Simulation summary

Task: estimate the DFT (PBEsol) result for the (001) face of ZnWO4 (zinc tungsten oxide) (P2/c) (7.4 Å thick).
Answer: EA 5.56 eV

Q: What does r2SCAN+SOC give for a neutral N vacancy (site 1 of 5) in HfZr3TiN5 (R3m) (40-atom cell, from the pure elements) (remark: doubtful: it includes the strain energy of another functional's geometry)?
A: The E_f is 3.53 eV.

Task: estimate the DFT (PBEsol) result for TaVO5 (P1).
Answer: D_calc 5.747 g/cm^3, average nearest-neighbor distance ⟨dNN⟩ 1.784 Å and average bond length from Ta to its 6 closest atoms 1.979 Å

Q: What does DFT (r2SCAN) give for the (100) face of WHfO4 (Pmn2_1) (9.1 Å thick)?
A: The ionisation energy is 2.78 eV.

Task: estimate the PET-OMat-S (machine-learned potential) result for Co3Fe (Pm-3m).
Answer: bulk modulus K 183 GPa

Q: What does DFT (LDA) give for the (11-20) face of GaAlNP (P3m1) (8.6 Å thick)?
A: The ionisation energy is 5.11 eV.

Q: What does DFT (PBEsol) give for a (110) slab of Li (metallic lithium) (roughly 11 Å in thickness, outermost Li sites occupied by Cd)?
A: The electronic density of states near the Fermi level (within about 0.2 eV) is 0.527 states/eV per atom.

Task: estimate the HSEsol result for a neutral Zn-on-Mg antisite (site 2 of 3) in Mg5ZnO6 (Cmmm) (24-atom cell).
Answer: theoretical largest energy gap near the Fermi level 4.379 eV and theoretical HOMO-LUMO gap 4.379 eV